DFT results

| formula | space group | case | theory | calculated Eg [eV] |
|---|---|---|---|---|
| NbRhCoGa | F4̄3m | (110) surface plane, 4.3 Å film | HSE06 | 0.00 |
| Cs₂PtF₆ | P3̄m1 | - | TASK | 3.48 |
| MgZr2In | I4/mmm | (100) surface, 8.7 Å film | HSE06 | 0.00 |
| CuV₂F₁₂ | P1̄ | two-dimensional (2D) nanosheet, 1 layer | r2SCAN+D3(BJ) | 1.19 |
| MnRh₂Ga | Fm3̄m | (110) surface plane, 10.6 Å film | r2SCAN+rVV10 | 0.00 |
| CdHfF₆ | - | thin (001)-oriented layer, about 8 Å thick | PBEsol | 5.35 |
| ZrTi₂Nb₂N₅ | I4mm | (110) surface plane, 6.5 Å film | HSE06 | 0.00 |
| ordered Mg₀.₂₅Cd₀.₇₅S₀.₂₅Te₀.₇₅ | P3m1 | (112̄0) surface plane, 6.7 Å film | HSE06 | 2.71 |